[DFT-r2SCAN] Sr3Ga2S6 [#15]: bulk modulus K = 40 GPa
[r2SCAN+rVV10] C12H28O4P2PtS4 [#2]: mean atomic volume = 10 Å³ per atom
[DFT-r2SCAN] SrTcMnP2 [#119]: color coordinate L* = 73, redness (a*) = -2, CIE b* = 5, chroma (C*ab) = 6
[r2SCAN+U shifted to the HSE06 gap] Fe3CrSn2(PO4)6 [#146]: real part of the refractive index at 589 nm with the electric field perpendicular to c = 1.93, refractive index along the c axis at 589 nm = 2.00
[DFT-r2SCAN] half-Heusler TiPdSn: band gap pressure coefficient = 5.4 meV/GPa, calculated dE_g/d ln V = -0.71 eV, calculated direct-gap volume deformation potential aV = -2.08 eV, bulk modulus = 131 GPa
[r2SCAN+rVV10] BaSrCuGe [#160]: color coordinate L* = 69, redness (a*) = -1, CIE b* = 2, chroma (C*ab) = 3
[DFT-r2SCAN] Hf3NbIn2 [Cmmm]: occupation n_5d per Hf atom = 3.0, normalized first moment of the occupied Hf 5d projected density of states about EF = -1.56 eV, occupation n_4d per Nb atom = 4.4, normalized first moment of the occupied Nb 4d projected density of states about EF = -1.14 eV, occupation n_5s per In atom = 1.0, normalized first moment of the occupied In 5s projected density of states about EF = -6.17 eV
[DFT-r2SCAN] Sc4PdAu3 [#47]: mean atomic volume = 19 Å³ per atom
[DFT-r2SCAN] Ag2GeTeO6 [#163]: bulk modulus divided by modulus of rigidity = 7.43, longitudinal wave velocity = 4.60 km s⁻¹, transverse sound velocity = 1.56 km s⁻¹, average speed of sound = 1.77 km s⁻¹, Debye characteristic temperature = 225 K, κph,min = 0.78 W m⁻¹ K⁻¹
[DFT-r2SCAN] cubic perovskite BaNbO3 (remark: metallic, and in good metals electrons carry most of the heat): κel at 300 K from the Wiedemann–Franz relation = 74 W m⁻¹ K⁻¹, bulk modulus divided by modulus of rigidity = 1.87, longitudinal wave velocity = 6.88 km s⁻¹, transverse sound velocity = 3.85 km s⁻¹, average speed of sound = 4.28 km s⁻¹, Debye characteristic temperature = 532 K, κph,min = 1.4 W m⁻¹ K⁻¹
[DFT-r2SCAN] ZrRhIrZn [#216]: unscreened free-electron (Drude) plasma energy = 2.69 eV, lowest volume plasmon energy Ep = 14.57 eV, negative of the ratio of the real to the imaginary part of the permittivity at 633 nm = 0.15, percentage of solar radiation absorbed by an opaque slab = 43 %, VLT (10 nm film) = 27 %, average interband ε₂ between 800 and 2500 nm = 49
[DFT-HSE06] CaCo(PO4)2 [#12]: calculated bandgap energy = 0.0 eV
[DFT-r2SCAN] Sc3PtN [#62]: average net Bader charge per Sc atom = 1.62 e, average net Bader charge per Pt atom = -2.87 e, average net Bader charge per N atom = -1.99 e
[DFT-r2SCAN] HfAgIn [#63]: real part ε1 of the complex permittivity for 633 nm light = 6.0, absorptive part ε2 of the complex permittivity for 633 nm light = 24
[DFT-r2SCAN] Ca2ZnIrO6 [C2/m]: effective electron mass at 22° to the [101] direction = 1.8 m₀, me* along b = 3.4 m₀, effective electron mass at 13° to the [10−1] direction = 3.4 m₀
[DFT-HSE06] GeP2Se6 [#146]: calculated bandgap energy = 1.0 eV